* reaction Ru(dmbd)(CO)3* → Ru(CO)3* + dmbd* on Ru(0001) precovered with 10.1 H per nm², 1.59 nm² cell, dmbd: 2,3-dimethylbutadiene: RPBE//rev-vdW-DF2 (remark: a ligand is bound by another atom than usual; the search may have missed a lower arrangement of the layer; a lower path may have been missed; only an estimate, as no saddle converged) activation barrier from the adsorbed reactant 0.35 eV
* O loss from MoOBr* to give MoBr* and O* on the Si-terminated (10-11) facet of hexagonal-phase MoSi2: rev-vdW-DF2 (remark: this method missed its lab check) activation barrier from the adsorbed reactant 0.42 eV
* CH2CO* dissociation into CH2* and CO* on the Al/Ru-terminated RuAl(110) surface: optB88-vdW//rev-vdW-DF2 (remark: the same calculation in rev-vdW-DF2 missed its lab check; the saddle is mainly another motion than the bond's breaking) activation barrier from the adsorbed reactant 0.65 eV, energy of the transition state relative to the gas-phase reactant -1.42 eV
* the reaction Ni(tmeda)(C2H5)Cl* → Ni(tmeda)Cl* + C2H5* on Al-terminated Ni2Al3(10-11), tmeda: tetramethylethylenediamine: RPBE//rev-vdW-DF2 (remark: a bond is so stretched that an adsorbate may be little more than its pieces; a pose with a barely broken bond is lower) activation barrier from the adsorbed reactant 0.31 eV
* surface reaction cyclo[C(CCH3)CHCHCHCH](ads) → cyclo[C(CCH2)CHCHCHCH](ads) + H(ads) on CoSi2(110) with mixed Co/Si termination: rev-vdW-DF2 (remark: this method missed its lab check; the surface itself rearranges) activation barrier from the adsorbed reactant 0.85 eV
* reaction Rh(C2H4)2(Cp)* → Rh(C2H4)2* + (Cp)* on Rh(111) precovered with 3.8 NH per nm², slab area 1.57 × 10⁻¹⁴ cm² per cell: rev-vdW-DF2 (remark: this method missed its lab check on clean surfaces' barriers; only an estimate, as no saddle converged) activation barrier from the adsorbed reactant 0.95 eV
* SiHCl3(ads) → SiHCl2(ads) + Cl(ads) on iPr-dad-precovered (0.6 nm⁻²) Ni/Si-terminated NiSi(111), 1.54 nm² cell, iPr-dad: 1,4-diisopropyl-1,4-diazabutadiene: r²SCAN+rVV10//rev-vdW-DF2 (remark: the same calculation in rev-vdW-DF2 missed its lab check on clean surfaces' barriers; the path may rise further; only an estimate, as no saddle converged) activation barrier from the adsorbed reactant 0.22 eV, reverse activation barrier from the separately adsorbed products 1.93 eV
* elementary step CH3OH* → CH2OH* + H* on O-covered Ir(111) with 9.7 preadsorbed O atoms per nm², slab area 1.03 × 10⁻¹⁴ cm² per cell: r²SCAN+rVV10//rev-vdW-DF2 (remark: the same calculation in rev-vdW-DF2 missed its lab check on clean surfaces' barriers; the layer rearranges into a higher form than its reference, and a lower one may exist; the barrier may be too high, as the path starts above the reactants' lowest state; the search may have missed a lower arrangement of the layer) activation barrier from the adsorbed reactant 1.41 eV, reverse activation barrier from the separately adsorbed products 0.79 eV
* elementary step CH3C(CH2)CH3* → CH3C(CH2)CH2* + H* at the Hf/N-terminated (100) surface of HfN: r²SCAN+rVV10//rev-vdW-DF2 (remark: the same calculation in rev-vdW-DF2 missed its lab check) activation barrier from the adsorbed reactant 0.95 eV, energy of the transition state relative to the gas-phase reactant -0.43 eV
* reaction Ni(CH2CHCH2)(Cp)* → Ni(Cp)* + CH2CHCH2* on Ni-terminated δ-Ni2Si(100) (axes b < a < c) precovered with 13.4 Si per nm², slab area 1.05 × 10⁻¹⁴ cm² per cell: RPBE//rev-vdW-DF2 (remark: the surface itself rearranges; the top lies below the separated reactants or products) activation barrier from the adsorbed reactant -0.08 eV, energy of the transition state relative to the gas-phase reactant -1.05 eV
* Al(CH3)2Cl* → Al(CH3)2* + Cl* on a NiAl(110) slab (Al/Ni-terminated) with a preadsorbed Cp coverage of 3.7 nm⁻², slab area 1.64 × 10⁻¹⁴ cm² per cell: r²SCAN+rVV10//rev-vdW-DF2 (remark: the same calculation in rev-vdW-DF2 missed its lab check on clean surfaces' barriers; only an estimate, as no saddle converged) activation barrier from the adsorbed reactant 1.45 eV, energy of the transition state relative to the gas-phase reactant 0.64 eV
* the reaction H2O* → OH* + H* on Mo(321) precovered with 6.3 I per nm², 1.11 nm² cell: RPBE//rev-vdW-DF2 activation barrier from the adsorbed reactant 0.57 eV, reverse activation barrier from the separately adsorbed products 1.56 eV, energy of the transition state less that on the clean surface, both relative to the gas 0.36 eV
* step CH3OH* → CH3* + OH* on the (131) surface of C54-TiSi2 (a < b < c) with Si/Ti termination: optB88-vdW//rev-vdW-DF2 (remark: the same calculation in rev-vdW-DF2 missed its lab check) activation barrier from the adsorbed reactant 1.20 eV, energy of the transition state relative to the gas-phase reactant -0.16 eV
* the reaction Sc(Me-amd)3* → Sc(Me-amd)2* + Me-amd* on Al/Sc-terminated Al3Sc(111) precovered with 6.9 H per nm², 2.03 nm² cell, Me-amd: N,N'-dimethylacetamidinate: rev-vdW-DF2 (remark: this method missed its lab check on clean surfaces' barriers; the layer rearranges into a higher form than its reference, and a lower one may exist; the search may have missed a lower arrangement of the layer) activation barrier from the adsorbed reactant 0.32 eV, energy of the transition state relative to the gas-phase reactant -1.67 eV
* the reaction ZrCpCl3* → ZrCpCl2* + Cl* on Si-terminated ZrSi2(021) (axes c < a < b): r²SCAN+rVV10//rev-vdW-DF2 (remark: the same calculation in rev-vdW-DF2 missed its lab check; the barrier may be too low, as DFT didn't follow the whole path) activation barrier from the adsorbed reactant 0.12 eV, energy of the transition state relative to the gas-phase reactant -1.42 eV
* the reaction CH3C(CH2)NCCH3* → CH3CNC(CH2)CH2* + H* on Al/Cu-terminated θ-CuAl2(101): rev-vdW-DF2 (remark: this method missed its lab check) activation barrier from the adsorbed reactant 1.02 eV